First-principles data

LiCu$_5$O$_8$ (I$\bar{4}$m2)
functional: r2SCAN
maximum local magnetic moment: 0.89 μB
magnetisation μ$_{0M}$: 0.00 T
absolute DOS spin polarization at E$_F$: 0.0 %

PbO (Ibam)
functional: r2SCAN+rVV10
compression modulus: 29 GPa
expt.: PbO (massicot, Pbcm): bulk modulus 23 GPa (compression)

ScV2Mn6Ge4 (P6/mmm)
functional: r2SCAN
crystal density: 6.89 g/cm^3
formation energy ΔE$_{cp}$ relative to the most competing phases: 172 meV atom⁻¹
cohesive energy: 3.89 eV atom⁻¹
total DOS at the Fermi energy: 0.31 per eV per atom

LiFe$_2$Co$_4$Al (P4/mmm)
functional: r2SCAN
crystal density: 7.12 g/cm^3
formation energy ΔE$_{cp}$ relative to the most competing phases: 152 meV atom⁻¹
cohesive energy: 4.28 eV atom⁻¹
total DOS at the Fermi energy: 0.76 per eV per atom

ZrTiNbAs (I$\bar{4}$)
functional: r2SCAN
enthalpy of formation: -0.69 eV atom⁻¹

AlRhO$_2$ (R$\bar{3}$m)
functional: r2SCAN
net magnetization: 0.10 μB per atom

RbAgPd$_2$F$_6$ (Pmn2$_1$)
functional: r2SCAN
crystal density: 5.77 g/cm^3
formation energy ΔE$_{cp}$ relative to the most competing phases: 22 meV atom⁻¹
cohesive energy: 3.42 eV atom⁻¹

FeNiGa (P6$_3$/mmc)
functional: PBE
V/N: 12.3 A^3/atom

α-CaH$_2$
functional: HSE06
calculated bandgap energy: 4.06 eV

Cs3(N3)Se (P-421m)
functional: HSE06
calculated bandgap energy: 2.50 eV

PbAlO3 (R3)
functional: r2SCAN
V/N: 11.1 A^3/atom

Pb9C36ClF17 (P1)
functional: r2SCAN+rVV10
enthalpy of formation: -1.05 eV atom⁻¹

minrecordite CaZn(CO$_3$)$_2$
functional: r2SCAN
shear elastic modulus: 42 GPa
Young modulus: 111 GPa

Y$_2$RuGa$_6$ (Fm$\bar{3}$m)
functional: rev-vdW-DF2
net magnetization: 0.00 μB per atom

Li$_2$GeTeO$_6$ (C2)
functional: r2SCAN
V/N: 10.7 A^3/atom

LiV$_3$O$_6$ (R3)
functional: r2SCAN
crystal density: 4.45 g/cm^3
formation energy ΔE$_{cp}$ relative to the most competing phases: 34 meV atom⁻¹
cohesive energy: 5.87 eV atom⁻¹
total DOS at the Fermi energy: 0.47 per eV per atom

CsTiF$_4$ (P4/mmm)
functional: HSE06
enthalpy of formation: -3.47 eV atom⁻¹

CaGdMg$_6$ (Fm$\bar{3}$m)
functional: r2SCAN
shear elastic modulus: 19.5 GPa
Young modulus: 49.5 GPa

CoMnN$_2$ (R3m)
functional: r2SCAN
enthalpy of formation: -0.19 eV atom⁻¹

Ba$_2$SrNb$_2$O$_8$ (R$\bar{3}$m)
functional: r2SCAN
crystal density: 5.08 g/cm^3
formation energy ΔE$_{cp}$ relative to the most competing phases: 65 meV atom⁻¹
cohesive energy: 6.33 eV atom⁻¹

LuCo$_4$B (Cmmm), non-spin-polarized
functional: r2SCAN
crystal density: 10.15 g/cm^3
cohesive energy: 5.01 eV atom⁻¹
total DOS at the Fermi energy: 1.139 per eV per atom

cubic perovskite TlMnCl$_3$
functional: r2SCAN
crystal density: 4.85 g/cm^3
formation energy ΔE$_{cp}$ relative to the most competing phases: 8 meV atom⁻¹
cohesive energy: 3.31 eV atom⁻¹
expt.: TlMnCl3 (phase not stated): density 4.856 g/cm³ (298 K, from lattice constants)

MnSnO3(OH) (Cc), transition: Néel
functional: r2SCAN+rVV10 fit to orders, mean field
Néel temperature in the mean-field approximation from a fit to the energies of magnetic configurations: 53 K

Li$_2$Co(SO$_4$)F$_2$ (P$\bar{1}$)
functional: r2SCAN
maximum local magnetic moment: 2.58 μB
magnetisation μ$_{0M}$: 0.00 T
min(E$_{non}$-FM) − E$_{FM}$: -4 meV per magnetic atom